Calculations on the (100) surface of Sr2MgWO6 [I4/m] (8.4 Å film) with GGA-PBE yield a surface energy σ of 1.2 J/m^2.